Computed values

Q: What does DFT (r2SCAN) give for Zr on Hf's site next to interstitial O in monoclinic HfO2 (P21/c) (charge -2) (remark: such values missed their lab check)?
A: The O 1s binding energy shift relative to defect-free bulk in the initial-state approximation (single atom 3.6 Å from the defect centre) is -0.61 eV.

Task: estimate the DFT (r2SCAN) result for Se_O in IGZO (P2/m) (row arrangement of Ga and Zn, net charge 0, at the O position 1.94 Å from 1 Ga and 2.21 to 2.23 Å from 3 In) (remark: such values missed their lab check).
Answer: initial-state O 1s core-level binding-energy shift relative to the perfect crystal, averaged over 3 atoms 3.0 Å from the defect center 0.05 eV, initial-state O 1s core-level binding-energy shift relative to the perfect crystal, averaged over 2 atoms 3.1 Å from the defect center -0.06 eV, O 1s binding energy shift relative to defect-free bulk in the initial-state approximation (single atom 3.2 Å from the defect centre) -0.02 eV, initial-state O 1s core-level binding-energy shift relative to the perfect crystal, averaged over 5 atoms 3.3 Å from the defect center -0.09 eV, O 1s binding energy shift relative to defect-free bulk in the initial-state approximation (single atom 4.2 Å from the defect centre) 0.28 eV and O 1s binding energy shift relative to defect-free bulk in the initial-state approximation (single atom 4.6 Å from the defect centre) 0.17 eV